Calculations on one Ar atom in ZrO2 with an amorphous structure (at the saddle point of the hop through one cell's limiting aperture, a ring window of 5 Zr and 5 O atoms, centered 1.74 Å from the closest atom of the undeformed glass, nearest contact Ar–O 2.36 Å) with r2SCAN+rVV10 (remark: a learned potential made the glass; bonds of the glass change; a lower path may be missing) yield a harmonic wavenumber of the guest with the glass held still (highest mode) of 360 cm-1 and a harmonic wavenumber of the guest with the glass held still (2nd highest mode) of 280 cm-1. With r2SCAN+rVV10, we obtain for one H2O molecule in hybrid organosilica glass (SiCOH) with CH2 substituted for one in four bridging oxygens (simulation cell Si32C16O48H32) (static, min.-energy site, 1 cell, d(center–nearest atom) = 2.52 Å in pristine glass, min. contact d(H···O) = 2.09 Å) (remark: the glass is a bond-switching model) a harmonic wavenumber of the guest with the glass held still (highest mode) of 3790 cm-1, a harmonic wavenumber of the guest with the glass held still (2nd highest mode) of 3690 cm-1, a harmonic wavenumber of the guest with the glass held still (3rd highest mode) of 1590 cm-1, a harmonic wavenumber of the guest with the glass held still (4th highest mode) of 520 cm-1, a harmonic wavenumber of the guest with the glass held still (5th highest mode) of 480 cm-1 and a harmonic wavenumber of the guest with the glass held still (6th highest mode) of 270 cm-1. With r2SCAN+rVV10, we obtain for one NH3 molecule in amorphous SiO2 of low density (at one cell's bottleneck, in a ring of 9 Si and 9 O atoms, centred 2.26 Å from the nearest atom of the undisturbed glass, closest contact H to O 2.16 Å, at the transition state) (remark: the glass is a bond-switching model; a lower path may be missing) a harmonic wavenumber of the guest with the glass held still (highest mode) of 3660 cm-1, a harmonic wavenumber of the guest with the glass held still (2nd highest mode) of 3600 cm-1, a harmonic wavenumber of the guest with the glass held still (3rd highest mode) of 3500 cm-1, a harmonic wavenumber of the guest with the glass held still (4th highest mode) of 1640 cm-1, a harmonic wavenumber of the guest with the glass held still (5th highest mode) of 1630 cm-1 and a harmonic wavenumber of the guest with the glass held still (6th highest mode) of 1110 cm-1. With r2SCAN+rVV10, we obtain for one NO molecule in hydrogen-free silicon oxycarbide glass with 9 atomic percent carbon (simulated as Si42C10O64) (static, min.-energy site, 1 cell, d(center–nearest atom) = 3.04 Å in pristine glass, min. contact d(N···O) = 2.99 Å) (remark: the glass is a bond-switching model; the search can miss sites where the gas takes an electron or reacts) a harmonic wavenumber of the guest with the glass held still (highest mode) of 1990 cm-1, a harmonic wavenumber of the guest with the glass held still (2nd highest mode) of 160 cm-1, a harmonic wavenumber of the guest with the glass held still (3rd highest mode) of 130 cm-1, a harmonic wavenumber of the guest with the glass held still (4th highest mode) of 100 cm-1, a harmonic wavenumber of the guest with the glass held still (5th highest mode) of 60 cm-1 and a harmonic wavenumber of the guest with the glass held still (6th highest mode) of 50 cm-1.